Compound, Space group, System, Method, Remark, Result
HfTiN2(11-20), P6_3/mmc, 6.1 Å film, PBEsol, -, γ_surf 2.88 J/m^2
NaLiPb2S3, Cm, -, HSE06, -, compression modulus 23 GPa
Y5SiSe4(100), I4/m, 4.5 Å film, MS1, doubtful: it includes the strain energy of another functional's geometry, γ_surf 0.91 J/m^2
L10 titanium monoaluminide, -, "silver on the titanium site, 1 in 16", WC, -, D(E) averaged from about 0.4 eV below to about 0.4 eV above EF 0.881 states/eV per atom
MoPd5(010), Cmmm, 11.6 Å film, HSE06, doubtful: it includes the strain energy of another functional's geometry, γ_surf 1.31 J/m^2
PtNiZn3(001), C2/c, 4.3 Å film, PBEsol, doubtful, D(E) averaged from about 0.2 eV below to about 0.2 eV above EF 0.494 states/eV per atom
WIr2Al(110), P4/mmm, 6.0 Å film, r2SCAN+SOC, -, D(E) averaged from about 0.2 eV below to about 0.2 eV above EF 0.651 states/eV per atom
Cs2KNa3I6, Cm, -, HSE06, -, computed band-gap energy 4.53 eV